Computed values

ordered Ga0.5Al0.5Sb [P-4m2], silicon-for-gallium substitution, 1 of 8 replaced | DFT (LDA) | calculated widest gap near the Fermi level 0.223 eV | calculated gap between filled and empty levels 0.000 eV